Computed values

formula  space group  system  method  remark  highest Γ-point phonon frequency [1/cm]
AgCd  Pm-3m, No. 221  using the MgAg cell parameters  SevenNet-l3i5 (machine-learned potential)  without LO-TO splitting  136
Cd2SSe  P4/mmm, No. 123  -  LDA  without LO-TO splitting  209